Compound, Space group, Case, Method, Remark, Computed band gap [eV]
B2Al2N3As, "Pmm2, orthorhombic", -, PBEsol, -, 0.00
Pb2Sn2SeSTe2, "Pm, monoclinic", -, r2SCAN, "doubtful: the cells may differ in a second way, such as a distortion that only some of them made, so their differences needn't come from the stated change", 0.46
ordered In0.875Al0.125, "P-6m2, hexagonal", -, HSE06, -, 0.00
Zn6SeTe5, "P-4m2, tetragonal", -, HSE06, -, 2.20
Ti-Mn compound TiMn2, "I4/mmm, tetragonal", -, HSE06, -, 0.00
HfZrGe2O8, "I-4m2, tetragonal", -0.8% biaxial strain in the (100) plane, DD-r²SCANH, -, 7.57
AgAl3, Cmcm, -, HSE06, -, 0.00
magnesium tin fluoride (MgSnF6), "Fm-3m, cubic", -, GLLB-SC, -, 9.66
scandium indium oxide (ScInO3), "Pmn2_1, orthorhombic", -, DSH+SOC, -, 4.56
yttrium scandium silicide (YScSi), "I4/mmm, tetragonal", -, HSE06, -, 0.00
TaWGeSi3, "P4mm, tetragonal", -0.8% biaxial strain in the (100) plane, HSE06, -, 0.00
Rh-In compound RhIn2, "I4/mcm, tetragonal", -, M06-SX, -, 0.00
Tl2O2ClI, "Pmm2, orthorhombic", +1.2% biaxial strain in the (001) plane, HSE06+D3(BJ), -, 0.72
calcium tin lead telluride (Ca3Sn2PbTe6), "C2/m, monoclinic", -, PBEsol, -, 0.41
WPt2, Immm, -, HSE12, -, 0.00
Pd-Fe compound Pd2Fe7, "P-31m, trigonal", on the lattice of Co2Fe7, HSEsol, -, 0.00
sodium lithium gallium telluride (NaLiGa2Te4), "I-4, tetragonal", -, LDA, -, 1.61
nickel telluride (NiTe), "R-3m, rhombohedral", -1% uniaxial strain along [1-100], r²SCAN-L, -, 0.00
half-Heusler TiPtGe, F-43m, +1.5% biaxial strain in the (110) plane, DSH+SOC, -, 1.21
BaB2SnO6, "R-3, rhombohedral", -1.5% biaxial strain in the (0001) plane, HSE06, -, 5.72
Sr-Ag-Zn compound SrAg2Zn2, "I4/mmm, tetragonal", -, r²SCAN+rVV10, -, 0.00
MgRuCuSi, F-43m, -, SCAN, -, 0.00
Ni-Pt-Co compound NiPt2Co, "P4/mmm, tetragonal", -, r2SCAN, -, 0.00
beta-SrCN2, R-3m, -, r2SCAN, -, 3.55
TiSnSe2Te2, "C2/m, monoclinic", on the lattice of HfSnSe2Te2, LDA, -, 0.00
Pb4SnSTe4, "R-3m, rhombohedral", "+2% biaxial strain in the (10-10) plane, other dimensions held", HSE06, -, 0.73
Be4Te3Se, Amm2, +2% biaxial strain in the (010) plane, HSE06, -, 2.46
MgZn2CdS2Se2, "Pm, monoclinic", -, GW (G0W0 from HSE06), -, 3.10
Ag4LiI5, R-3m, -, GFN1-xTB (tight binding), -, 1.84
Pd-Cd compound PdCd, "Pm-3m, cubic", on the lattice of PdIn, AM05, -, 0.00
ordered Rb0.2Cs0.8F, "C2/m, monoclinic", -, r²SCAN0, -, 8.50
indium aluminum nitride (InAl2N3), "I-4m2, tetragonal", -, DD-r²SCANH, -, 3.44